First-principles data

* LaYAl2O6 (space group #155): PBEsol (remark: doubtful: the cell and its end members may not have kept one structure) excess enthalpy over a mechanical mixture of R-3c LaAlO3 and R-3c YAlO3 15.29 meV atom⁻¹